Calculated properties

DFT (r2SCAN) gives interstitial He in rhombohedral LaAlO3 (R-3c, rhombohedral) (at the global minimum of its migration energy profile) (remark: rough, as the host's stress is far from linear; depends on the cell's size; not checked against measurements) a relaxation volume (charge 0) of 5.9 Å³. hybrid DFT (HSE06) predicts that interstitial Be neighboring substitutional Mn on the Ga site in hexagonal GaN (most favourable atomic arrangement for each defect charge) (remark: the pair may not be bound; not checked against measurements) has a relaxation volume (charge +3, Fermi level at the valence band top) of 8.4 Å³, a relaxation volume (charge +3, Fermi level at the conduction band bottom) of 26.7 Å³, a slope of the formation energy with tensile biaxial strain in the (001) plane (charge +3, Fermi level at the valence band top) of -208 meV/%, a slope of the formation energy with tensile strain under uniaxial stress along [100] (charge +3, Fermi level at the valence band top, minimum over orientations) of -90 meV/% and a slope of the formation energy with tensile strain under uniaxial stress along [100] (charge +3, Fermi level at the valence band top, maximum over orientations) of -32 meV/%. DFT (PBEsol) gives interstitial Br in zinc-blende GaAs (at the global minimum of its migration energy profile) (remark: the same calculation in r2SCAN missed its lab check) a relaxation volume (charge +1, Fermi level at the valence band top) of 29.8 Å³ and a relaxation volume (charge +1, Fermi level at the conduction band bottom) of 46.9 Å³. DFT (r2SCAN) predicts that interstitial F in cubic RuTi (Pm-3m, cubic) (F at its preferred site, with 2 Ru and 4 Ti in its coordination shell) (remark: rough, from a coarse k-mesh) has a relaxation volume of 11.9 Å³. hybrid DFT (HSE06) gives N on O's site next to a vacancy of Sc in cubic Sc2O3 (Ia-3) (in its lowest form at each charge) (remark: not checked against measurements) a relaxation volume (charge +1, Fermi level at the valence band top) of 1.1 Å³ and a relaxation volume (charge +1, Fermi level at the conduction band bottom) of 2.4 Å³. DFT (PBEsol) gives interstitial In in zinc-blende AlAs (at the global minimum of its migration energy profile) (remark: a rival form or path lies close; not checked against measurements) a relaxation volume (charge +1, Fermi level at the valence band top) of 23.8 Å³ and a relaxation volume (charge +1, Fermi level at the conduction band bottom) of 20.1 Å³. DFT (r2SCAN) predicts that interstitial Ta in baddeleyite-type HfO2 (most favourable atomic arrangement for each defect charge) (remark: not checked against measurements) has a relaxation volume (charge 0) of 14.4 Å³. DD-r2SCAN gives substitutional Mg on the Ge site in quartz-type GeO2 (most favourable atomic arrangement for each defect charge) (remark: not checked against measurements) a relaxation volume (charge -2, Fermi level at the valence band top) of 5.3 Å³, a relaxation volume (charge -2, Fermi level at the conduction band bottom) of -9.9 Å³, a slope of the formation energy with tensile biaxial strain in the (001) plane (charge -2, Fermi level at the valence band top) of -23 meV/%, a slope of the formation energy with tensile strain under uniaxial stress along [100] (charge -2, Fermi level at the valence band top, minimum over orientations) of -17 meV/% and a slope of the formation energy with tensile strain under uniaxial stress along [100] (charge -2, Fermi level at the valence band top, maximum over orientations) of 8 meV/%. hybrid DFT (HSE06) gives N on O's site next to interstitial Na in α-quartz SiO2 (P3221) (in its lowest form at each charge) (remark: not checked against measurements) a relaxation volume (charge +1, Fermi level at the valence band top) of 17.1 Å³ and a relaxation volume (charge +1, Fermi level at the conduction band bottom) of 34.0 Å³. DFT (r2SCAN) gives a vacant Ru site neighboring interstitial C in orthorhombic Ru2Si (Pnma, orthorhombic) (vacancy on the 4c Ru site whose nearest neighbor is Si at 2.44 Å, in another hole beside the vacant site) a relaxation volume (192-site supercell) of 1.6 Å³, a distance from the defect atom to the nearest Ru atom of 1.99 Å, a distance from the C defect atom to the center of the vacant site of 3.76 Å and a Bader charge of the C defect atom of -1.14 e. DFT (r2SCAN) predicts that antisite Sb on the Ga sublattice in GaSb-I (most favourable atomic arrangement for each defect charge) (remark: not checked against measurements) has a relaxation volume (charge 0) of 25.5 Å³, a slope of the formation energy with tensile biaxial strain in the (001) plane (charge 0) of -98 meV/% and a slope of the formation energy with tensile strain under uniaxial stress along [110] (charge 0) of -48 meV/%. DFT (r2SCAN) predicts that interstitial K in HfSiO4 (I41/amd) (in the lowest form on its migration path) (remark: not checked against measurements) has a relaxation volume (charge +1, Fermi level at the valence band top) of 15.0 Å³ and a relaxation volume (charge +1, Fermi level at the conduction band bottom) of 19.0 Å³.